CdPt4PdSb [P4/mmm]
functional: optB86b-vdW
near-Fermi-level density of states (DOS, window half-width ≈ 0.2 eV): 0.389 states/eV per atom

HgGe3C2 [P3m1], lattice fixed to that of PbGe3C2
functional: r2SCAN
remark: doubtful
near-Fermi-level density of states (DOS, window half-width ≈ 0.2 eV): 0.362 states/eV per atom

Rh2CoGe [I4/mmm]
functional: PBEsol
crystallographic density Dx: 10.91 g/cm3
average nearest-neighbor distance ⟨dNN⟩: 2.582 Å
a-axis lattice constant: 3.884 Å
c: 6.806 Å
mean distance between the germanium site and the 12 closest atoms: 2.637 Å

Ni2RhAl4 [R-3m]
functional: PET-OMat-S (machine-learned potential)
formation energy from the elements: -0.73 eV atom⁻¹

C3H6MoN2O6 [P21/m]
functional: r2SCAN+rVV10
minimum first-shell distance around H: 0.976 Å
longest center-to-vertex distance in the H coordination polyhedron: 1.077 Å

BaMgSn2O6 [R3]
functional: MACE-MPA-0 (machine-learned potential)
formation energy from the elements: -2.20 eV atom⁻¹

CrSnS2 [R-3m], uud spin arrangement
functional: HSE06
calculated band-gap energy: 0.00 eV

W4AlGeC2 [P-6m2]
functional: SCAN
remark: doubtful: it includes the strain energy of another functional's geometry
formation energy from the elements: 0.19 eV atom⁻¹

Mn2SnSe4 [I-42m]
functional: PBEsol
direction-averaged hole mass mh (harmonic mean): 1.211 m_0
isotropic shear modulus μ (Hill approximation): 13.95 GPa
Hill-averaged Young's modulus: 35.92 GPa
maximum spin magnetic moment on a single atom: 3.914 Bohr magnetons
Hill-averaged Poisson ratio: 0.288

Na4SeO5 [I4]
functional: MACE-MPA-0 (machine-learned potential)
C44: 33.87 GPa
Hill-averaged Poisson ratio: 0.248
polycrystalline longitudinal sound velocity: 4.568 km/s
transverse wave speed cT in a polycrystalline solid: 2.644 km/s
θD from elastic constants: 368.5 K

ScRhInAl4 [P4/mmm]
functional: HSE06
bulk modulus K: 104 GPa

Zr2Co2Sn [P4/mbm]
functional: TPSS
near-Fermi-level density of states (DOS, window half-width ≈ 0.2 eV): 0.782 states/eV per atom

Hf8GaN4 [I4/m]
functional: MACE-MPA-0 (machine-learned potential)
formation energy from the elements: -1.21 eV atom⁻¹

CuNCO [P21/m], under biaxial strain of +0.75% in the (001) plane
functional: G0W0+BSE
binding energy of the lowest Q = 0 exciton: 1.334 eV
photon energy of the first optically allowed exciton resonance: 4.313 eV
refractive index n at 589 nm with electron-hole interaction: 1.925

Zr2MnPt9 [P4/mmm]
functional: HISS
calculated band-gap energy: 0.00 eV

TlGeTe3 [P-31m]
functional: rev-vdW-DF2
formation energy from the elements: -0.03 eV atom⁻¹